compound & space group & system & theory & remark & result \\
\hline
hydrogen adatom on a single layer of WSi2N4 in vacuum, with no substrate & - & - & HSE06 & such sites, shapes and spins missed their lab check & net atomic charge of H from Bader analysis, charge state 0 -0.69 e; net magnetic moment from spin at q = -1 0.0 μ_B; nearest-neighbour H–Si distance in charge state -1 1.48 Å; net atomic charge of H from Bader analysis, charge state -1 -0.70 e \\
ordered Mg0.75Cd0.25Te & P-43m, cubic & H interstitial, an ordered alloy & r²SCAN+rVV10 & - & hydrogen Bader net charge at a total defect charge of +1 -0.22 e; hydrogen Bader net charge at a total defect charge of -1 -0.87 e \\